First-principles data

antimonselite (antimony selenide), interstitial Mo by r2SCAN+rVV10 → d$_{NN}$(Mo–Se) at q = +6 2.31 Å, d$_{NN}$(Mo–Se) at q = +5 2.30 Å, d$_{NN}$(Mo–Se) at q = +4 2.39 Å, d$_{NN}$(Mo–Se) at q = +3 2.55 Å, d$_{NN}$(Mo–Se) at q = -2 2.55 Å, d$_{NN}$(Mo–Se) at q = -3 2.57 Å